First-principles data

We ran DD-PBE0 on HSE06 geometries on Ge on Al's site next to a vacancy of N in wurtzite AlN (P63mc) (charge -3, spin 1/2, about Cs symmetry, nucleus: Al with 4 N at 1.83 to 2.02 Å, 2.77 Å from the atom with the most spin) (remark: the sign means little, as η is near 1) and found that its quadrupole coupling eQVzz/h of ²⁷Al is -8.91 MHz.
When Co(Al) in sapphire (aluminum oxide) (charge -1, spin 3/2, about C3 symmetry, nucleus: Al with 6 O at 1.81 to 1.99 Å, 3.18 Å from the atom with the most spin, mean of 3 alike) is calculated with r2SCAN on HSE06 geometries, the quadrupole coupling eQVzz/h of ²⁷Al is -3.80 MHz and the net spin on the atom (in its Voronoi cell) is 0.001 electrons.
When the Al(Zr)-Y(Zr) associate in HZO (HfZrO₄) (Pc) (polar orthorhombic phase, Hf and Zr in alternate (001) planes, charge -1, spin 1/2, about C1 symmetry, nucleus: Al with 6 O at 1.91 to 2.01 Å, part of the defect, 1.91 Å from the atom with the most spin) is calculated with DD-PBE0 on HSE06 geometries (remark: this charge is never the stable one), the quadrupole coupling eQVzz/h of ²⁷Al is -4.03 MHz and the net spin on the atom (in its Voronoi cell) is -0.009 electrons.
When Al on Hf's site next to W on Hf's site in monoclinic HfO2 (P21/c) (charge 0, spin 1/2, about C1 symmetry, nucleus: Al with 6 O at 1.85 to 2.18 Å, part of the defect, 3.8 Å from the atom with the most spin) is calculated with HSE06 hybrid DFT, the quadrupole coupling eQVzz/h of ²⁷Al is -4.22 MHz, the field-gradient asymmetry η is 0.49 and the net spin on the atom (in its Voronoi cell) is 0.001 electrons.
We ran DD-PBE0 on HSE06 geometries on the Al(Ga)-Mg(Ga) associate in monoclinic gallium(III) oxide (charge +1, spin 1, on the Ga site with 6 O at a mean 2.00 Å and the Ga site with 6 O at a mean 2.00 Å, about C1 symmetry, nucleus: Al with 6 O at 1.88 to 2.00 Å, part of the defect, 4.9 Å from the atom with the most spin) and found that its quadrupole coupling eQVzz/h of ²⁷Al is 4.75 MHz and its net spin on the atom (in its Voronoi cell) is -0.007 electrons.
When the Al(Ge)-N(O) associate in α-quartz germania (charge 0, spin 1, about C1 symmetry, nucleus: Al with 3 O at 1.70 to 1.71 Å and 1 N at 1.97 Å, part of the defect, 1.97 Å from the atom with the most spin) is calculated with r2SCAN on HSE06 geometries, the quadrupole coupling eQVzz/h of ²⁷Al is 16.5 MHz and the net spin on the atom (in its Voronoi cell) is -0.007 electrons.